1. CrB-type YGe (Cmcm, no. 63): AM05 D(E) averaged from about 0.2 eV below to about 0.2 eV above E_F 0.496 states/eV per atom, average Fermi velocity 4.785 10⁵ m/s
2. Co2Ga3 (P-3m1): DFT (PBEsol) D(E) averaged from about 0.2 eV below to about 0.2 eV above E_F 0.835 states/eV per atom